Calculated properties

SCAN0 predicts that C16H12N8Se2 [P-1, No. 2] has a calculated smallest direct gap of 3.733 eV.
HSE06 predicts that 2H-AgAlO2 has a calculated smallest direct gap of 4.207 eV.
HSE06 predicts that RhBiSe [P213, No. 198] (under biaxial strain of +2% in the (111) plane) has a calculated smallest direct gap of 1.035 eV, an energy relative to the unstrained cell of 9.947 meV/atom and a mean in-plane stress, positive in tension of 3.858 GPa.
TASK gives Ba3SiBr2 [Immm, No. 71] a calculated smallest direct gap of 0.756 eV.
DD-RSH-CAM gives C16H4F6P2O2 [P-1, No. 2] a calculated smallest direct gap of 3.110 eV.
WC predicts that B2SbAs [Cm, No. 8] has a calculated smallest direct gap of 0.585 eV.
TM predicts that AlGaTe2 [Cm] (+3% biaxial strain in the (001) plane) has a calculated smallest direct gap of 0.710 eV.
HISS gives C18H12N4 [P-1, No. 2] a calculated smallest direct gap of 2.601 eV.
HSE06+D3(BJ) gives Pb4H6Cl10Si4 [P-1, No. 2] (under an applied pressure of 4.5 GPa) a calculated smallest direct gap of 2.293 eV.
HSE06 gives NaAlS2 [I-42d, No. 122] (at the lattice parameters of AgAlS2) a calculated smallest direct gap of 5.185 eV.
r²SCAN predicts that Be2SnPbP4 [I-4, No. 82] has a calculated smallest direct gap of 0.747 eV.
DD-RSH-CAM predicts that C5H5BO4 [P21/c] (+2.4% biaxial strain in the (001) plane) has a calculated smallest direct gap of 5.469 eV.
AM05 predicts that Sc2Se3 [Immm, No. 71] has a calculated smallest direct gap of 0.555 eV. Experimentally, Sc2Se3 (Fddd) has a band gap of 2.13 eV.
LDA predicts that C13H11Br2N2Sb [Cm] (+2% biaxial strain in the (001) plane, other dimensions held) has a calculated smallest direct gap of 1.970 eV.
M06-2X predicts that Tl2NbO3F [I4mm, No. 107] (-1.5% uniaxial strain parallel to [100]) has a calculated smallest direct gap of 6.433 eV.
GW (G0W0@HSE06) gives Pb2CdSn2S5 [R3m, No. 160] a calculated smallest direct gap of 0.610 eV.
HSE06 predicts that SnPb7Se4Te4 [Pm, No. 6] (-2.4% biaxial strain parallel to (010), zero out-of-plane strain) has a calculated smallest direct gap of 0.519 eV.
evGW0@r2SCAN gives SrCu6F8 [R-3] (+2.25% biaxial strain in the (0001) plane) a calculated smallest direct gap of 2.005 eV.
HSE06+D3 predicts that Sc2Si4O11 [P-1, No. 2] has a calculated smallest direct gap of 6.080 eV.
r²SCAN gives Ba4YSbO8 [Cmmm, No. 65] a calculated smallest direct gap of 3.838 eV.
HSE06 predicts that PbHg3SSe3 [P3m1, No. 156] has a calculated smallest direct gap of 0.762 eV.
HSEsol gives CaBeAsH [P3m1, No. 156] a calculated smallest direct gap of 2.895 eV and a hole mass (harmonic mean over directions) of 0.441 m_e.
TASK gives AuAl2S3I [Cm, No. 8] a calculated smallest direct gap of 2.525 eV.
rVV10 gives C17H22B10 [P-1] (remark: doubtful: the cell isn't fully relaxed) a calculated smallest direct gap of 1.994 eV.